DFT results

Task: estimate the r²SCAN+rVV10 result for a Te-for-Br substitution in Br₂CsTl [R-3m] (1 of 14 replaced).
Answer: total magnetization of the cell 1 μB and maximum local spin moment 0.509 μB

Task: estimate the B3LYP result for a neutral Cu interstitial in Ba2Sc2O5 [Ima2] (36-atom cell).
Answer: calculated largest E_g near the Fermi energy 1.976 eV, calculated E_LUMO − E_HOMO 1.650 eV, total magnetization of the cell 1 μB and maximum local spin moment 0.188 μB

Q: What does HISS+SOC give for a (110)-oriented surface of AlIr₂Zn [Fm-3m] (8.5 Å thick)?
A: The work function is 4.95 eV.

Q: What does hybrid DFT (HSE06) give for a (11-20)-oriented surface of CoFe₂Ni₃ [P-3m1] (6.2 Å thick)?
A: The calculated bandgap energy is 0.00 eV.

Task: estimate the HSE03 result for a (010)-oriented surface of Pd₃Rb₂S₄ [Fddd] (8.0 Å thick).
Answer: work function 4.59 eV

Q: What does hybrid DFT (HSE06) give for a (10-10)-oriented surface of BiMg₅ [P-62m] (4.8 Å thick)?
A: The work function is 3.55 eV.

Task: estimate the DFT-PBEsol result for the (10-10) surface of CaAg2In [P63/mmc] (8.2 Å film).
Answer: E_surf 1.04 J/m²

Q: What does DFT-PBEsol give for EuRu₂Si₂ [I4/mmm]?
A: The average DOS within approximately ±0.4 eV of the Fermi level is 1.746 states/eV per atom, the spin polarization around the Fermi energy is 72.85 %, the Hill-averaged shear modulus G_H is 73.31 GPa, the Young's modulus E in the Hill approximation is 184.7 GPa, the C11 is 232.9 GPa and the C12 is 100.8 GPa.

Q: What does DFT (LDA) give for a Cd-for-Tl substitution in F₆Tl₂Zr [P-3m1] (1 of 6 replaced)?
A: The total magnetization of the cell is 0.999 μB and the maximum local spin moment is 0.277 μB.

Task: estimate the hybrid DFT (HSE06) result for a (101)-oriented surface of Ni₃WZn₂ [P4/mmm] (12.9 Å thick).
Answer: work function 4.39 eV

Task: estimate the PET-OMat-S (machine-learned potential) result for Au3Zn5Cu3 [Cm].
Answer: bulk elastic modulus 113 GPa

Task: estimate the DFT-PBEsol result for a neutral In interstitial in Y6PdIn2 [P-62m] (27-atom cell).
Answer: average DOS within approximately ±0.4 eV of the Fermi level 1.046 states/eV per atom